Simulation summary

Crystal & Symmetry & Method & Cell volume per atom [Å3/atom] \\
\hline
orthorhombic Mn2SnO4 & Imma, orthorhombic & PBE+U & 13.1 \\
rhombohedral NbSiC2 & R3m, rhombohedral & DFT-PBEsol & 12.1 \\